β-Si3N4(0001) with 6.0 NH2 and 6.0 NH per nm², Zr atom (in a molecule with no bond to the surface; bonded to 4 N) of intact adsorbed Zr(NMe2)4, coverage 0.67 per nm² / r²SCAN+rVV10 / shortest Zr–N bond: 2.05 Å / longest Zr–N bond: 2.07 Å / height above the topmost non-hydrogen atom of the adsorbate-free surface: 3.6 Å
bare Ge(100) in the p(2×2) buckled-dimer reconstruction, Zr atom (bonded to 3 N and 5 C) of intact adsorbed ZrCp(NMe2)3, 0.78 nm⁻² coverage / r²SCAN+rVV10 / shortest Zr–N bond: 2.00 Å / longest Zr–N bond: 2.29 Å / shortest Zr–C bond: 2.52 Å / longest Zr–C bond: 2.56 Å / height above the topmost non-hydrogen atom of the adsorbate-free surface: 2.4 Å